{"compound": "Cu4 Pd1 Sb3 Sr2", "space_group": "C222", "system": "arsenic substitutional on antimony (4-fold site), on 1 of 9 sublattice sites", "method": "DFT (PBEsol)", "substitution energy [eV]": 0.00}
{"compound": "rhombohedral Bi2Te3", "space_group": "R-3m", "system": "ruthenium substitutional on bismuth, on 1 of 14 sublattice sites", "method": "HSE06 hybrid DFT", "remark": "doubtful: it includes the strain energy of another functional's geometry", "substitution energy [eV]": 0.92}
{"compound": "Mg1 Na4 Se6 Si2", "space_group": "C2", "system": "phosphorus substitutional on silicon, on 1 of 4 sublattice sites", "method": "DFT (PBEsol)", "substitution energy [eV]": 1.77}
{"compound": "ordered Hg0.25Zn0.75Te", "space_group": "Pmn21", "system": "gallium substitutional on mercury, on 1 of 4 sublattice sites", "method": "r2SCAN meta-GGA", "remark": "doubtful", "substitution energy [eV]": 0.49}
{"compound": "CaLa3Se4", "space_group": "Cmmm", "system": "I substituting for Se (next to 2 Ca and 4 La), 1 in 16", "method": "r2SCAN meta-GGA", "substitution energy [eV]": 2.09}
{"compound": "ordered Si0.5Ge0.5", "space_group": "Pmmn", "system": "bismuth substitutional on silicon, on 1 of 16 sublattice sites", "method": "WC", "remark": "doubtful: it includes the strain energy of another functional's geometry", "substitution energy [eV]": 1.30}
{"compound": "Sc6Al2N", "space_group": "Fm-3m", "system": "Pb substituting for Al, 1 in 8", "method": "r2SCAN meta-GGA", "substitution energy [eV]": -0.31}
{"compound": "Ga1 Pt1 Zr1", "space_group": "P-62c", "system": "scandium substitutional on zirconium, on 1 of 12 sublattice sites", "method": "HSE06 hybrid DFT", "substitution energy [eV]": -0.19}
{"compound": "pyrochlore Ca2Ta2O7", "system": "germanium substitutional on oxygen (next to 4 Ca), on 1 of 28 sublattice sites", "method": "SevenNet-0 (machine-learned potential)", "substitution energy [eV]": 8.59}
{"compound": "Cu2 Fe2 P4 Zr3", "space_group": "P-3m1", "system": "hafnium substitutional on zirconium (next to 6 Cu and 6 P), on 1 of 9 sublattice sites", "method": "vdW-DF-cx", "remark": "doubtful: it includes the strain energy of another functional's geometry", "substitution energy [eV]": 0.42}
{"compound": "Sn6 V6 Y1", "space_group": "P6/mmm", "system": "antimony substitutional on tin (6-fold site), on 1 of 18 sublattice sites", "method": "DFT (PBEsol)", "substitution energy [eV]": -0.23}
{"compound": "Pt8 V1", "space_group": "I4/mmm", "system": "germanium substitutional on platinum (next to 10 Pt and 2 V), on 1 of 24 sublattice sites", "method": "HSE06 hybrid DFT", "remark": "doubtful: it includes the strain energy of another functional's geometry", "substitution energy [eV]": -0.80}
{"compound": "wurtzite-stannite Cu2CdSiS4", "system": "gold substitutional on silicon, on 1 of 4 sublattice sites", "method": "HSE06 hybrid DFT", "substitution energy [eV]": 4.88}
{"compound": "Sc2Pt2Ga", "space_group": "Immm", "system": "Ge substituting for Ga, 1 in 6", "method": "PET-MAD-S 1.6 (machine-learned potential)", "substitution energy [eV]": 0.34}
{"compound": "epsilon-FeSi", "space_group": "P213", "system": "indium substitutional on silicon, on 1 of 16 sublattice sites", "method": "DFT (PBEsol)", "substitution energy [eV]": 3.41}
{"compound": "AgCu6", "space_group": "I4/mmm", "system": "Zn substituting for Ag, 1 in 5", "method": "r2SCAN meta-GGA", "substitution energy [eV]": -0.61}